{"formula": "ZrRuIn", "sg": "Cmcm", "xc": "r2SCAN meta-GGA", "unit cell dimension a [Å]": 4.360, "lattice parameter b [Å]": 11.86, "c [Å]": 4.429, "density ρ [g/cm³]": 8.905, "⟨d_NN⟩ [Å]": 2.753, "minimum nearest-neighbour distance [Å]": 2.733}
{"formula": "TiNbWN3", "sg": "P3m1", "case": "neutral N monovacancy (V_N) (next to 3 Nb and 3 W), 24-atom simulation cell", "xc": "r2SCAN meta-GGA", "DOS within ~0.4 eV of E_F [states/eV per atom]": 0.472}